Simulation summary

| formula | symmetry | method | result |
|---|---|---|---|
| Mg4SnSb | #123 | HSE06 | computed electronic band gap 0.00 eV |
| Ca2BiAs | #123 | PET-OMat-S (machine-learned potential) | wavenumber of the lowest-lying optical phonon at the Brillouin zone centre (negative if imaginary) 43.51 cm^-1 |